Computed values

When the Mössbauer hyperfine parameters of 119Sn in Sn6SbAs2Te3 (C2/m, no. 12) is calculated with r²SCAN+rVV10, the mean isomer shift against CaSnO3 or SnO2 is 2.93 mm/s.
We ran r²SCAN+rVV10 on the Mössbauer hyperfine parameters of 119Sn in ordered SnSe0.5S1.5 (Pmn2_1, no. 31) and found that its mean isomer shift against CaSnO3 or SnO2 is 1.16 mm/s.
When the Mössbauer hyperfine parameters of 119Sn in CaMg3Sn2 (C2/m, no. 12) is calculated with r2SCAN meta-GGA, the mean isomer shift against CaSnO3 or SnO2 is 1.95 mm/s.
When the Mössbauer hyperfine parameters of 119Sn in LaIrPdSn2 (P2_1/m, no. 11) is calculated with r2SCAN meta-GGA, the mean isomer shift against CaSnO3 or SnO2 is 1.63 mm/s.
We ran r2SCAN meta-GGA on the Mössbauer hyperfine parameters of 119Sn in Ca2Pt4AgSn3 (P-4m2, no. 115) and found that its mean isomer shift against CaSnO3 or SnO2 is 1.66 mm/s.
We ran r2SCAN meta-GGA on the Mössbauer hyperfine parameters of 119Sn in ScCo6Sn6 (P6/mmm, no. 191) and found that its mean isomer shift against CaSnO3 or SnO2 is 1.68 mm/s.
When the Mössbauer hyperfine parameters of 119Sn in Ca2NiPdSn4 (Amm2, no. 38) is calculated with r2SCAN meta-GGA, the mean isomer shift against CaSnO3 or SnO2 is 2.06 mm/s.
When the Mössbauer hyperfine parameters of 119Sn in La4InSn3 (Pmm2, no. 25) is calculated with r2SCAN meta-GGA, the mean isomer shift against CaSnO3 or SnO2 is 1.94 mm/s.
We ran r2SCAN meta-GGA on the Mössbauer hyperfine parameters of 119Sn in Mg2PtSn2 (P-1, no. 2) and found that its mean isomer shift against CaSnO3 or SnO2 is 1.94 mm/s.
We ran r2SCAN meta-GGA on the Mössbauer hyperfine parameters of 119Sn in Mg4Sn2Bi (P2_1/m, no. 11) and found that its mean isomer shift against CaSnO3 or SnO2 is 2.23 mm/s.
We ran r2SCAN meta-GGA on the Mössbauer hyperfine parameters of 119Sn in Ba3Pd4Sn4 (Immm, no. 71) and found that its mean isomer shift against CaSnO3 or SnO2 is 2.04 mm/s.
We ran r2SCAN meta-GGA on the Mössbauer hyperfine parameters of 119Sn in YNiSn2 (Immm, no. 71) and found that its mean isomer shift against CaSnO3 or SnO2 is 1.87 mm/s.
When the 119Sn Mössbauer spectrum of LiErSn (P63mc) is calculated with r2SCAN meta-GGA, the mean isomer shift against CaSnO3 or SnO2 is 1.73 mm/s.
We ran r2SCAN meta-GGA on the Mössbauer hyperfine parameters of 119Sn in La3GaSn6 (Cmmm, no. 65) and found that its mean isomer shift against CaSnO3 or SnO2 is 2.27 mm/s.
We ran r²SCAN+rVV10 on the Mössbauer hyperfine parameters of 119Sn in Bi2SnS4 (C2/m, no. 12) and found that its mean isomer shift against CaSnO3 or SnO2 is 3.88 mm/s.
When the 119Sn Mössbauer spectrum of Au3Sn4 (C2/m) is calculated with r2SCAN meta-GGA, the mean isomer shift against CaSnO3 or SnO2 is 2.52 mm/s.